First-principles data

the gas-phase dissociation BCl(OH) → B(OH) + Cl by CCSD(T)//ωB97X-D3(BJ) (remark: not checked against measurements) → dissociation energy at 0 K 3.00 eV
amorphous In-Ga-Zn oxide (In:Ga:Zn = 1:2:1), O atom (bonded to 1 Ga and 3 Zn; 3.62 Å from the defect) at an O vacancy holding one H (charge +1; as H on metal; the missing O was bonded to 1 In, 1 Ga and 1 Zn; nearest metals Ga at 1.8 Å, In at 2.1 Å, Zn at 2.5 Å, Ga at 2.8 Å and Zn at 3.4 Å) by LAK on r2SCAN geometries (remark: such values missed their lab check; a learned potential made the glass) → electric quadrupole coupling constant C_Q of the O-17 nucleus -3.53 MHz
gas-phase dissociative ionization e⁻ + SnCp(OH) → SnCp + OH⁺ + 2 e⁻ by CCSD(T)//ωB97X-D3(BJ) (remark: not checked against measurements) → minimum energy thermochemically required for the reaction at 0 K 17.01 eV
the reaction CH3C(O)2CHC(CH3)O* → CH3C(O)2CHC(CH2)O* + H* on Ru(10-11) by harmonic transition-state theory on RPBE//rev-vdW-DF2 → base-10 logarithm of the forward reaction rate constant in s⁻¹ at 200 °C 10.4, base-10 logarithm of the forward reaction rate constant in s⁻¹ at 300 °C 10.9, base-10 logarithm of the forward reaction rate constant in s⁻¹ at 400 °C 11.2, lg(k$_{rev}$/s⁻¹) at 300 °C, site-normalised, unit coverages 6.1